Calculations on trigonal K₃V₃O₈ (space group P-3m1, trigonal) with r²SCAN+U yield a mass per unit volume of 3.25 g/cm³ and a ΔE vs. competing phases of -18 meV per atom.

Calculations on orthorhombic VO₂ (vanadium(IV) oxide) (space group Pmn2₁, orthorhombic) with PBE+U yield a mass per unit volume of 4.53 g/cm³. In experiments on VO2 (P21/c), the density is 4.654 g/cm³.

Calculations on trigonal TlAs₂O₆ (space group P-31m, trigonal) with r²SCAN yield a mass per unit volume of 6.75 g/cm³, a cohesive energy (E_coh) of 3.94 eV/atom and an electronic DOS g(E_F) of 0.229 per eV per atom.

With GGA-PBE, we obtain for triclinic Na₅LiO₃ (space group P-1, triclinic) a mass per unit volume of 2.24 g/cm³, a ΔE vs. competing phases of 38 meV per atom and a cohesive energy (E_coh) of 3.09 eV/atom.

With r²SCAN+rVV10, we obtain for orthorhombic FeOF (iron(III) oxyfluoride) (space group Pmmn, orthorhombic) a mass per unit volume of 4.63 g/cm³, a ΔE vs. competing phases of 81 meV per atom and a cohesive energy (E_coh) of 4.95 eV/atom. Measurements on FeOF (rutile, P42/mnm) find a density of 4.55 g/cm³ (single crystal, X-ray density, X-ray cell).

Calculations on RbIn2SbO6 (space group R-3) with r²SCAN yield a mass per unit volume of 4.91 g/cm³ and a cohesive energy (E_coh) of 4.28 eV/atom.

Calculations on MgZr3Nb5 (space group I4mm) with r²SCAN yield a mass per unit volume of 6.93 g/cm³, a ΔE vs. competing phases of 38 meV per atom, a cohesive energy (E_coh) of 5.62 eV/atom and an electronic DOS g(E_F) of 1.26 per eV per atom.

Calculations on schreibersite (Fe₂NiP) with GGA-PBE yield a mass per unit volume of 7.42 g/cm³, a ΔE vs. competing phases of 44 meV per atom, a cohesive energy (E_coh) of 4.86 eV/atom and an electronic DOS g(E_F) of 0.75 per eV per atom.